DFT results

* WNiSi (#62): r²SCAN reflectance (λ = 450 nm) 49 %, reflectance (λ = 550 nm) 50 %, reflectance (λ = 633 nm) 48 %, reflectance (λ = 650 nm) 48 %
* La<sub>8</sub>As<sub>3</sub>PS<sub>4</sub> (#166): r2SCAN+rVV10 reflectance (λ = 450 nm) 28 %, reflectance (λ = 550 nm) 25 %, reflectance (λ = 633 nm) 16 %, reflectance (λ = 650 nm) 14 %
* PdAu<sub>3</sub>Zn<sub>4</sub> (#51): r²SCAN reflectance (λ = 450 nm) 50 %, reflectance (λ = 550 nm) 70 %, reflectance (λ = 633 nm) 89 %, reflectance (λ = 650 nm) 90 %
* Ag<sub>5</sub>BiS<sub>5</sub> (#12): r²SCAN reflectance (λ = 450 nm) 30 %, reflectance (λ = 550 nm) 30 %, reflectance (λ = 633 nm) 24 %, reflectance (λ = 650 nm) 24 %
* Y<sub>3</sub>Ni<sub>2</sub>Zn<sub>4</sub> (#12): r²SCAN reflectance (λ = 450 nm) 59 %, reflectance (λ = 550 nm) 60 %, reflectance (λ = 633 nm) 64 %, reflectance (λ = 650 nm) 65 %
* HfRhIrGa (#119): r²SCAN reflectance (λ = 450 nm) 46 %, reflectance (λ = 550 nm) 47 %, reflectance (λ = 633 nm) 51 %, reflectance (λ = 650 nm) 53 %
* Y2Ru5GeB2 (P4/mbm): r²SCAN reflectance (λ = 450 nm) 42 %, reflectance (λ = 550 nm) 41 %, reflectance (λ = 633 nm) 44 %, reflectance (λ = 650 nm) 45 %
* Y<sub>3</sub>Zr<sub>7</sub>Ir<sub>4</sub> (#12): r²SCAN reflectance (λ = 450 nm) 44 %, reflectance (λ = 550 nm) 49 %, reflectance (λ = 633 nm) 52 %, reflectance (λ = 650 nm) 52 %
* TaNb<sub>8</sub> (#139): r²SCAN reflectance (λ = 450 nm) 56 %, reflectance (λ = 550 nm) 52 %, reflectance (λ = 633 nm) 52 %, reflectance (λ = 650 nm) 53 %
* Sc2Pt (P-62m): r²SCAN reflectance (λ = 450 nm) 38 %, reflectance (λ = 550 nm) 36 %, reflectance (λ = 633 nm) 46 %, reflectance (λ = 650 nm) 48 %
* NbRu<sub>3</sub>P<sub>2</sub> (#26): r²SCAN reflectance (λ = 450 nm) 53 %, reflectance (λ = 550 nm) 56 %, reflectance (λ = 633 nm) 57 %, reflectance (λ = 650 nm) 56 %
* ScCr2Al4 (I4/mmm): r²SCAN reflectance (λ = 450 nm) 51 %, reflectance (λ = 550 nm) 50 %, reflectance (λ = 633 nm) 52 %, reflectance (λ = 650 nm) 52 %
* Ti<sub>4</sub>HgCdN<sub>2</sub> (#187): r²SCAN reflectance (λ = 450 nm) 49 %, reflectance (λ = 550 nm) 53 %, reflectance (λ = 633 nm) 53 %, reflectance (λ = 650 nm) 54 %
* Pt<sub>5</sub>SiAs (#123): r²SCAN reflectance (λ = 450 nm) 62 %, reflectance (λ = 550 nm) 67 %, reflectance (λ = 633 nm) 62 %, reflectance (λ = 650 nm) 63 %
* Sr<sub>2</sub>Ag<sub>5</sub>Zn<sub>2</sub> (#123): r²SCAN reflectance (λ = 450 nm) 76 %, reflectance (λ = 550 nm) 79 %, reflectance (λ = 633 nm) 78 %, reflectance (λ = 650 nm) 78 %
* LaAu<sub>5</sub>Zn (#119): r²SCAN reflectance (λ = 450 nm) 50 %, reflectance (λ = 550 nm) 61 %, reflectance (λ = 633 nm) 64 %, reflectance (λ = 650 nm) 63 %
* TbAl<sub>4</sub> (#74): r²SCAN reflectance (λ = 450 nm) 67 %, reflectance (λ = 550 nm) 65 %, reflectance (λ = 633 nm) 67 %, reflectance (λ = 650 nm) 66 %
* Y<sub>5</sub>Pd<sub>4</sub>Ag (#123): r²SCAN reflectance (λ = 450 nm) 33 %, reflectance (λ = 550 nm) 46 %, reflectance (λ = 633 nm) 57 %, reflectance (λ = 650 nm) 60 %
* Cu<sub>6</sub>GaGe (#25): r²SCAN reflectance (λ = 450 nm) 56 %, reflectance (λ = 550 nm) 42 %, reflectance (λ = 633 nm) 67 %, reflectance (λ = 650 nm) 71 %
* La<sub>2</sub>PtTe (#194): r2SCAN+rVV10 reflectance (λ = 450 nm) 33 %, reflectance (λ = 550 nm) 24 %, reflectance (λ = 633 nm) 29 %, reflectance (λ = 650 nm) 29 %
* Y2PdAl6Si4 (R-3m): r²SCAN reflectance (λ = 450 nm) 47 %, reflectance (λ = 550 nm) 53 %, reflectance (λ = 633 nm) 52 %, reflectance (λ = 650 nm) 52 %
* Ba3Mg7Ga4 (C2/m): r²SCAN reflectance (λ = 450 nm) 56 %, reflectance (λ = 550 nm) 55 %, reflectance (λ = 633 nm) 59 %, reflectance (λ = 650 nm) 60 %
* W<sub>5</sub>Mo<sub>7</sub> (#10): r²SCAN reflectance (λ = 450 nm) 57 %, reflectance (λ = 550 nm) 57 %, reflectance (λ = 633 nm) 58 %, reflectance (λ = 650 nm) 58 %
* LaTh3As4 (Cmmm): r2SCAN+rVV10 reflectance (λ = 450 nm) 31 %, reflectance (λ = 550 nm) 25 %, reflectance (λ = 633 nm) 23 %, reflectance (λ = 650 nm) 22 %
* Y<sub>6</sub>Mg<sub>23</sub>Te (#225): r²SCAN reflectance (λ = 450 nm) 68 %, reflectance (λ = 550 nm) 66 %, reflectance (λ = 633 nm) 65 %, reflectance (λ = 650 nm) 65 %
* La<sub>3</sub>Pd<sub>12</sub>Sn (#123): r²SCAN reflectance (λ = 450 nm) 50 %, reflectance (λ = 550 nm) 49 %, reflectance (λ = 633 nm) 49 %, reflectance (λ = 650 nm) 49 %
* Zr<sub>5</sub>SnSb<sub>3</sub> (#193): r²SCAN reflectance (λ = 450 nm) 45 %, reflectance (λ = 550 nm) 49 %, reflectance (λ = 633 nm) 53 %, reflectance (λ = 650 nm) 53 %
* BaRhGa<sub>4</sub> (#51): r²SCAN reflectance (λ = 450 nm) 52 %, reflectance (λ = 550 nm) 51 %, reflectance (λ = 633 nm) 50 %, reflectance (λ = 650 nm) 51 %
* ZrW<sub>6</sub>Mo<sub>5</sub> (#71): r²SCAN reflectance (λ = 450 nm) 56 %, reflectance (λ = 550 nm) 56 %, reflectance (λ = 633 nm) 59 %, reflectance (λ = 650 nm) 59 %
* La<sub>2</sub>HfRh<sub>3</sub>As<sub>4</sub> (#115): r²SCAN reflectance (λ = 450 nm) 45 %, reflectance (λ = 550 nm) 43 %, reflectance (λ = 633 nm) 45 %, reflectance (λ = 650 nm) 46 %
* CmIr2 (Fd-3m): r²SCAN reflectance (λ = 450 nm) 63 %, reflectance (λ = 550 nm) 64 %, reflectance (λ = 633 nm) 68 %, reflectance (λ = 650 nm) 67 %
* ScRu<sub>3</sub>Al<sub>2</sub> (#65): r²SCAN reflectance (λ = 450 nm) 39 %, reflectance (λ = 550 nm) 37 %, reflectance (λ = 633 nm) 44 %, reflectance (λ = 650 nm) 45 %